DFT results

substrate-free HfO2 film 8 cation layers thick, cut parallel to the (112) plane of the tetragonal P42/nmc crystal, 2 oxygen per 36 Å² of each face exchanged for 2 fluorine apiece, indices for lattice parameters 3.6, 3.6 and 5.2 Å
functional: LDA on r2SCAN+rVV10 geometries
remark: not checked against measurements
energy of the uncleaved crystal above the bulk monoclinic phase (space group P21/c): 114.6 meV per cation

vacuum-separated Hf0.5Zr0.5O2 (001) slab containing 6 cation planes and constructed from the non-centrosymmetric orthorhombic structure (space group Pca2_1), polar axis ∥ c, alternating Hf/Zr planes, 1 × (O → 2 Cl) per face per 26 Å², +/− faces from as-cut P
functional: one-shot HSE06 on r2SCAN+rVV10 orbitals and geometries
remark: not checked against measurements
energy of the uncleaved crystal above the bulk monoclinic phase (space group P21/c): 66.7 meV per cation

vacuum-separated ZrO2 (101) slab containing 8 cation planes and constructed from the non-centrosymmetric orthorhombic structure (space group Pca2_1), polar axis: c, adsorbates: none
functional: r2SCAN on r2SCAN+rVV10 geometries
remark: not checked against measurements
energy of the uncleaved crystal above the bulk monoclinic phase (space group P21/c): 50.0 meV per cation